Crystal & Symmetry & Theory & Calculated energy gap [eV] \\
\hline
magnesium carbonate & Cmcm & HSE06 hybrid DFT & 6.37 \\
Ba$_6$Ga$_2$O$_9$ & I4/m & HSE06 hybrid DFT & 4.28 \\
Tl3BiSe3 & R3m & r2SCAN meta-GGA & 1.25 \\
MgGe$_3$Se$_6$ & R3 & HSE06 hybrid DFT & 0.64 \\
LaZr$_4$C$_2$N$_3$ & R$\bar{3}$m & DFT (PBEsol) & 0.00 \\
MnAl$_2$B & Pmmm & r2SCAN meta-GGA & 0.00 \\
ZnBe$_2$N$_2$ & R$\bar{3}$m & HSE06 hybrid DFT & 1.72 \\
V10FeAl & P-3m1 & r2SCAN meta-GGA & 0.00 \\